Simulation summary

CH3CCH(a) → CH3CC(a) + H(a) step on the C49-TiSi2(021) slab terminated by Si (bulk cell with a < c < b) by harmonic transition-state theory on r2SCAN+rVV10//rev-vdW-DF2 (remark: the same calculation in rev-vdW-DF2 missed its lab check on barriers) -> log10 of the forward rate constant in s⁻¹ at 200 °C 8.6, log10 of the forward rate constant in s⁻¹ at 300 °C 9.4, log10 of the forward rate constant in s⁻¹ at 400 °C 10.0, log10 of the backward rate constant in site⁻¹ s⁻¹ at 300 °C and unit coverages 8.7, log10 of the reactive sticking probability at 300 °C 0.0
gas-phase reaction AlCl2(NHEt) → AlHCl2 + HN=CHMe by CCSD(T)//PBE0-D3(BJ) (remark: not checked against measurements; the saddle lies below the separated products) -> enthalpy of activation at 298 K (one step) 148.8 kJ mol⁻¹
aqueous conversion of C3H4O4 (singlet, protonated at carboxyl O ×2) to C3H4O4 (singlet, closed by a hydrogen bond from an acidic OH to another of its oxygens, protonated at carboxyl O ×2), ligand, in any protonation state: malonate by ωB97M-V/SMD//B3LYP-D4 with 12 explicit outer waters and a learned potential's vibrations (remark: not checked against measurements; unsure by about 10 kJ/mol) -> standard Gibbs free energy change at 25 °C 7.0 kJ mol⁻¹
SiHMe3 adsorbed on bare AlN(10-10), not dissociated, surface concentration 1.08E14 cm-2 by r2SCAN+rVV10 (remark: at best metastable, as a reacted form is lower in r2SCAN+rVV10) -> Bader charge on the adsorbate (net, positive for electron loss) -0.06 e, E_vac(after adsorption) − E_vac(before adsorption) -1.10 eV
gas-phase reaction GaCl2(OH) → GaCl2 + OH by PBE0-D3(BJ) -> R(Ga-O_LG) in the reactant, LG = leaving group 1.756 Å, sum of Wiberg-Mayer bond orders to the leaving ligand 0.89, relaxed force constant of the bond that breaks 410 N/m, QTAIM charge of the leaving ligand in the reactant -0.60 e, vertical electronic dissociation energy (unrelaxed fragments) 412 kJ mol⁻¹
OH/H-terminated Ge(100)-(2×1) (one of each per dimer, all OH on the same side of the dimer row), gain peak (mostly the Ge-H stretch of GeH bonded to three Ge) in the infrared difference spectrum (after less before, reacting groups only, field normal to the surface, 20 cm-1 line width) of the step O-H* + HfCl4 → O-HfCl3* + HCl, 1.3 nm² supercell by r2SCAN+rVV10 (remark: the product may have lower forms) -> harmonic wavenumber 2100 cm^-1
amorphous ternary oxide containing gallium and zinc in a mole ratio of 5 to 1, O atom (bonded to 2 Ga; 2.78 Å from the defect) at an O vacancy holding two H (charge +2; as one H on metal and a hydroxyl; the missing O was bonded to 3 Ga; nearest metals Ga at 1.8 Å, Ga at 1.9 Å, Ga at 2.2 Å, Ga at 3.4 Å and Ga at 3.7 Å) by r2SCAN (remark: not checked against measurements; a learned potential made the glass; without the cell's charged background, about 0.2 eV higher per unit of positive charge; with the core hole its sign may differ) -> initial-state O 1s core-level binding energy shift relative to the O average in the defect-free film -0.45 eV, O 1s binding energy shift in the initial-state approximation, relative to the same atom without the defect 0.47 eV
gaseous Hf(tBu)Cl3⁺, doublet, cation of: (tert-butyl)trichlorohafnium by ωB97X-D3(BJ) -> distance from central Hf to ligand C 2.368 Å, shortest centre–ligand Hf–Cl bond distance 2.285 Å, longest centre–ligand distance r_max(Hf–Cl) 2.296 Å, minimum C-Hf-Cl angle 103 °, maximum C-Hf-Cl angle 118 °, smallest ∠(Cl–Hf–Cl) 109 °
InGaZnO4 in a low-density amorphous state at 4.75 g/cm³, O atom (bonded to 1 In, 1 Ga and 1 Zn; 3.31 Å from the defect) at an O vacancy (charge +2; the missing O was bonded to 2 In and 1 Ga; nearest metals In at 2.1 Å, In at 2.3 Å, Ga at 2.7 Å, Ga at 3.3 Å and Ga at 3.9 Å) by r2SCAN (remark: not checked against measurements; a learned potential made the glass; without the cell's charged background, about 0.2 eV higher per unit of positive charge; with the core hole its sign may differ) -> initial-state O 1s core-level binding energy shift relative to the O average in the defect-free film 0.41 eV, O 1s binding energy shift in the initial-state approximation, relative to the same atom without the defect 0.17 eV
amorphous In2O3, O atom (bonded to 3 In at 2.10 to 2.19 Å), defect-free, quenched sample 2 by HSE06 on r2SCAN geometries (remark: such values missed their lab check; a learned potential made the glass) -> ¹⁷O QCC (C_Q) 4.28 MHz
the aqueous equilibrium [RuO2(OH)(H2O)2]⁺ ⇌ [RuO(OH)4] + H⁺ by ωB97M-V/SMD//B3LYP-D4 with 12 explicit outer waters (remark: this method missed its lab check; the method's mean absolute error on like measurements is 1.6 log units; a closed shell was kept, though an open one is lower; a structure keeps a stray imaginary mode) -> pKa (25 °C) 0.5, standard free energy of reaction (ΔG°_r, 25 °C) 2.9 kJ mol⁻¹
Cu2O(100) with bridging OH at an areal density of 5.6/nm², standing in for copper's native oxide, reaction Ta(NMe2)5 → Ta(NMe2)4* + NMe2* (with further changes of bonds; Ta(NMe2)5 = pentakis(dimethylamido)tantalum), 1.43 nm² surface unit cell, gas-phase pressure of 10 Pa by transition-state theory on rev-vdW-DF2//r2SCAN+rVV10 (remark: this method missed its lab check on sticking probabilities; the saddle may be that of another motion; with estimated vibrations) -> log10[k(250 °C)/s⁻¹] for the adsorbed precursor state reacting 5.4